* orthorhombic Ba<sub>2</sub>LaS<sub>5</sub>Sn (space group Cmc2<sub>1</sub>, #36): r²SCAN+rVV10 DOS(E<sub>F</sub>) (with SOC) 0.05 per eV per atom
* Co4Ir3 (space group I4/mmm): r2SCAN meta-GGA DOS(E<sub>F</sub>) (with SOC) 0.97 per eV per atom, cohesion energy calculated with SO coupling 5.33 eV/atom
* FeIr8 (space group I4/mmm): r2SCAN meta-GGA DOS(E<sub>F</sub>) (with SOC) 0.89 per eV per atom, cohesion energy calculated with SO coupling 6.22 eV/atom
* orthorhombic InTe<sub>3</sub> (space group Cmcm, #63): r²SCAN+rVV10 DOS(E<sub>F</sub>) (with SOC) 0.36 per eV per atom
* EuBi3O4Cl3 (space group I4mm): r²SCAN+rVV10 DOS(E<sub>F</sub>) (with SOC) 0.48 per eV per atom
* ScTaB3 (space group Cmcm): r2SCAN meta-GGA DOS(E<sub>F</sub>) (with SOC) 0.27 per eV per atom, cohesion energy calculated with SO coupling 6.91 eV/atom
* orthorhombic Bi<sub>2</sub>LaPd<sub>8</sub> (space group Immm, #71): r2SCAN meta-GGA DOS(E<sub>F</sub>) (with SOC) 0.41 per eV per atom
* cubic IrPtScSn (space group F-43m, #216): r2SCAN meta-GGA DOS(E<sub>F</sub>) (with SOC) 0.57 per eV per atom
* monoclinic Sn<sub>2</sub>SrZn (space group P2<sub>1</sub>/m, #11): r2SCAN meta-GGA DOS(E<sub>F</sub>) (with SOC) 0.23 per eV per atom
* monoclinic Ba<sub>6</sub>I<sub>2</sub>SeTe<sub>3</sub> (space group C2/m, #12): r²SCAN+rVV10 DOS(E<sub>F</sub>) (with SOC) 0.35 per eV per atom
* tetragonal FePt<sub>2</sub>Rh<sub>5</sub> (space group I4/mmm, #139): r2SCAN meta-GGA DOS(E<sub>F</sub>) (with SOC) 1.01 per eV per atom, cohesion energy calculated with SO coupling 5.23 eV/atom
* orthorhombic Au<sub>2</sub>MnZn<sub>3</sub> (space group Cmmm, #65): r2SCAN meta-GGA DOS(E<sub>F</sub>) (with SOC) 0.29 per eV per atom
* triclinic Ta<sub>2</sub>V<sub>4</sub>W<sub>5</sub> (space group P-1, #2): r2SCAN meta-GGA DOS(E<sub>F</sub>) (with SOC) 0.91 per eV per atom, cohesion energy calculated with SO coupling 6.54 eV/atom
* orthorhombic GeMnPt (space group Pnma, #62): r2SCAN meta-GGA DOS(E<sub>F</sub>) (with SOC) 0.30 per eV per atom
* tetragonal Ba<sub>2</sub>Pt<sub>3</sub>Sn<sub>4</sub>Zn (space group P-4m2, #115): r2SCAN meta-GGA DOS(E<sub>F</sub>) (with SOC) 0.45 per eV per atom
* trigonal Mg<sub>4</sub>Pd<sub>3</sub>Pt<sub>2</sub> (space group P-3m1, #164): r2SCAN meta-GGA DOS(E<sub>F</sub>) (with SOC) 0.30 per eV per atom
* monoclinic As<sub>3</sub>Bi<sub>3</sub>La<sub>8</sub> (space group C2, #5): r²SCAN+rVV10 DOS(E<sub>F</sub>) (with SOC) 0.80 per eV per atom
* tetragonal AuMg<sub>2</sub>NNi (space group P4/mmm, #123): r2SCAN meta-GGA DOS(E<sub>F</sub>) (with SOC) 0.17 per eV per atom
* LaHfNi2 (space group P4/mmm): r2SCAN meta-GGA DOS(E<sub>F</sub>) (with SOC) 0.82 per eV per atom, cohesion energy calculated with SO coupling 5.06 eV/atom
* monoclinic Nb<sub>9</sub>W (space group P2<sub>1</sub>/m, #11): r2SCAN meta-GGA DOS(E<sub>F</sub>) (with SOC) 1.26 per eV per atom, cohesion energy calculated with SO coupling 6.48 eV/atom
* tetragonal InIrRhTi (space group I-4m2, #119): r2SCAN meta-GGA DOS(E<sub>F</sub>) (with SOC) 0.28 per eV per atom
* trigonal Cu<sub>3</sub>Ir<sub>2</sub>Ti<sub>4</sub> (space group P-3m1, #164): r2SCAN meta-GGA DOS(E<sub>F</sub>) (with SOC) 0.42 per eV per atom, cohesion energy calculated with SO coupling 5.24 eV/atom
* monoclinic Nb<sub>2</sub>Te<sub>6</sub>Zr (space group C2/m, #12): r²SCAN+rVV10 DOS(E<sub>F</sub>) (with SOC) 0.29 per eV per atom
* Ni15Al4Sn (space group P4/mmm): r2SCAN meta-GGA DOS(E<sub>F</sub>) (with SOC) 0.56 per eV per atom
* hexagonal Cu<sub>2</sub>Ir<sub>3</sub>Y (space group P6/mmm, #191): r2SCAN meta-GGA DOS(E<sub>F</sub>) (with SOC) 0.64 per eV per atom, cohesion energy calculated with SO coupling 5.52 eV/atom
* Hf2Co5ZnB2 (space group P4/mbm): r2SCAN meta-GGA DOS(E<sub>F</sub>) (with SOC) 0.22 per eV per atom, cohesion energy calculated with SO coupling 5.35 eV/atom
* CaPt2ZnSi2 (space group P-3m1): r2SCAN meta-GGA DOS(E<sub>F</sub>) (with SOC) 0.29 per eV per atom, cohesion energy calculated with SO coupling 4.62 eV/atom
* tetragonal CaGe<sub>2</sub>Pt<sub>4</sub> (space group P4<sub>2</sub>/mnm, #136): r2SCAN meta-GGA DOS(E<sub>F</sub>) (with SOC) 0.40 per eV per atom
* tetragonal Mo<sub>6</sub>NbTa (space group P4/mmm, #123): r2SCAN meta-GGA DOS(E<sub>F</sub>) (with SOC) 0.53 per eV per atom
* orthorhombic Au<sub>6</sub>BaCa<sub>2</sub> (space group Immm, #71): r2SCAN meta-GGA DOS(E<sub>F</sub>) (with SOC) 0.26 per eV per atom
* rhombohedral Ag<sub>2</sub>Au<sub>4</sub>BaMg (space group R-3m, #166): r2SCAN meta-GGA DOS(E<sub>F</sub>) (with SOC) 0.45 per eV per atom
* orthorhombic Au<sub>2</sub>MgPd<sub>3</sub> (space group Cmmm, #65): r2SCAN meta-GGA DOS(E<sub>F</sub>) (with SOC) 0.32 per eV per atom